When a neutral Cr vacancy (site 1 of 2) in Ag2Cr3TaS8 (P2/m) (28-atom cell) is calculated with SOGGA (remark: not the ground state), the net magnetic moment of the simulation cell (spin only) is 12 μ_B and the largest atomic spin magnetic moment is 2.703 μ_B.
We ran HSE06 on a Bi_In center in antiperovskite Co3InN (1 in 7) (remark: doubtful: the cells may be in different spin or electronic states, so their differences needn't come from the stated change) and found that its net magnetic moment of the simulation cell (spin only) is 23.15 μ_B and its largest atomic spin magnetic moment is 1.345 μ_B.
We ran r2SCAN+rVV10 on Au substituting for Ge in α-PbO2-type GeO2 (Pbcn) (1 in 16) and found that its net magnetic moment of the simulation cell (spin only) is 1 μ_B and its largest atomic spin magnetic moment is 0.411 μ_B.
When a Ni_Si center in chalcopyrite MgSiP2 (1 in 16) is calculated with r2SCAN+rVV10, the net magnetic moment of the simulation cell (spin only) is 2 μ_B and the largest atomic spin magnetic moment is 0.819 μ_B.